DFT results

Calculations on molybdenum(III) oxide (space group R-3c) with DFT-HSE06 yield a largest atomic magnetic moment of 1.07 μ_B and a saturation magnetization of 0.00 T.
Calculations on the (011) surface of Cs2SrCdI6 (space group P21/c) with r2SCAN+rVV10 (remark: perhaps lowered by a distortion) yield an E_surf of 0.3 J m-2.
Calculations on CoFeIn2Th4As2O10 (space group P-4m2) with DFT-r2SCAN yield a calculated smallest direct gap of 0.46 eV.
Calculations on Y3S5 (space group P21/c) with r2SCAN+rVV10 yield a crystal density of 4.15 g cm⁻³, an E_hull (compound itself excluded from the hull) of 29 meV/atom, a cohesion energy of 5.80 eV atom⁻¹ and a D(EF) of 0.02 per eV per atom.
Calculations on CdGeN2 (space group Pna21) (light: 520, lifetime: 1, gap: HSE06, bands: semilocal) with AMSET (on r2SCAN's bands) yield an electron mobility μn in the solar cell of 806.9 cm2/V·s and a hole mobility in the cell of 22.0 cm2/V·s.
Calculations on ordered MnSn0.5Ge0.5 (space group P-6m2) with DFT-r2SCAN yield a largest atomic magnetic moment of 3.45 μ_B, a saturation magnetization of 1.01 T, a magnitude of the spin polarisation P at the Fermi energy of 6 % and a lowest energy among non-FM spin configurations, referenced to FM of 103 meV per magnetic atom.
Calculations on SrV3NSe4 (space group P-1) with DFT-r2SCAN yield a V/N of 22 Å3/atom.
Calculations on CoPdGe (space group Cmcm) with DFT-r2SCAN yield a largest atomic magnetic moment of 1.64 μ_B, a saturation magnetization of 0.00 T, a magnitude of the spin polarisation P at the Fermi energy of 0.00 % and a lowest energy among non-FM spin configurations, referenced to FM of -59.9 meV per magnetic atom.